First-principles data

Compound & Symmetry & System & Method & Remark & Result \\
\hline
MgSnP2 & I-42d & - & r2SCAN meta-GGA & - & κ$_{L}$ along the highest-κ direction at 300 K (r2SCAN, BTE) 21.48 W m⁻¹ K⁻¹ \\
(101)-oriented BaCdO$_{2}$ surface & #62 & - & r2SCAN meta-GGA & - & ionization potential 3.09 eV \\
low-temperature trilithium arsenate & - & - & r2SCAN meta-GGA & - & bulk modulus K 71 GPa \\
O$_{6}$ScV$_{2}$ & #8 & temperature: 100 & r²SCAN+U & without scattering by spins & lattice thermal conductivity along the most conductive direction at 100 K (BTE, r2SCAN+U) 11.38 W m⁻¹ K⁻¹; directionally averaged isotopically pure lattice thermal conductivity κ$_{lat}$ at 100 K from the Boltzmann transport equation with r²SCAN+U 8.30 W m⁻¹ K⁻¹; lattice thermal conductivity along the a axis at 100 K from the Boltzmann transport equation with r2SCAN+U 7.25 W m⁻¹ K⁻¹; κ$_{lat}$,b (100 K, BTE, r²SCAN+U) 9.25 W m⁻¹ K⁻¹; κ$_{ph}$ ∥ c (100 K, BTE, r2SCAN with Hubbard U) 9.55 W m⁻¹ K⁻¹ \\
beta-NaFeO2-type lithium gallium sulfide & - & - & strained cells' levels (r²SCAN, without spin-orbit coupling) & - & deformation potential constant for holes 2.0 eV \\
NiVO3 & P-1 & - & r²SCAN+U & - & largest atomic magnetic moment 1.65 μ_B; saturation magnetisation μ_0M_s 0.00 T; magnetic energy difference ΔE = E$_{other}$ − E$_{FM}$ (lowest-energy other order) -31 meV per magnetic atom \\
Fe$_{7}$O$_{18}$Ti$_{5}$ & #1 & - & r²SCAN+U+rVV10 & - & modulus of rigidity 72 GPa; Young's modulus (Y) 192 GPa \\
CuInMg$_{2}$S$_{4}$ & #121 & - & HSE06 hybrid DFT & - & calculated E$_{g}$ (direct) 2.47 eV; mass density 3.33 g/cm³; formation energy with respect to competing phases 17 meV atom⁻¹ \\
I$_{3}$NdSc & #12 & - & r2SCAN meta-GGA & - & clamped-ion permittivity ε$_{∞}$ computed with the r2SCAN functional 8.11 \\
(101)-oriented BiLaTe surface & #62 & - & r²SCAN+rVV10 & - & surface energy per unit area 0.77 J/m^2 \\
CuLa$_{3}$O$_{6}$ & #10 & - & r²SCAN+U & - & ΔE$_{f}$ -3.03 eV/atom \\
La5N4Cl & C2/m & - & vdW-DF3-opt2 & - & mass density 6.70 g/cm³; formation energy with respect to competing phases 20 meV atom⁻¹; N(E$_{F}$) 0.30 per eV per atom \\